Simulation summary

When niobium diffusion along the (11-21)[1-100] symmetric tilt grain boundary in hexagonal close-packed ruthenium is calculated with r²SCAN (remark: this method missed its lab check), the relative stability of substitutional Nb (energy above the lowest-energy Nb state there) is 0.00 eV and the energy of the Nb–vacancy complex on Ru sites above the most stable Nb configuration there is 1.60 eV.